WC gives orthorhombic Al4Ni2TaTi (Pmm2) a computed E_g of 0.00 eV.

r²SCAN+SOC gives the (110) surface of TaNb2Mo3 (P4/mmm) (4.5 Å film) a computed E_g of 0.00 eV.

hybrid DFT (HSE06) gives tetragonal CoTi2Zn (110) (P4/mmm) (d_slab = 4.2 Å) a computed E_g of 0.00 eV.

DFT (r2SCAN) predicts that orthorhombic C2Hf2MoN (Imm2) has a computed E_g of 0.00 eV.

HLE17 predicts that orthorhombic Ba3CaSe2Te2 (Cmmm) has a computed E_g of 2.55 eV.

DFT (PBEsol) predicts that LaPd4Sn2 (I4/mcm) has a computed E_g of 0.00 eV.

hybrid DFT (HSE06) predicts that Mn2CoSn (F-43m) has a computed E_g of 0.00 eV.

PBEsol+DMFT gives tetragonal CoFe2Ni2Pt (P4mm) a computed E_g of 0.00 eV.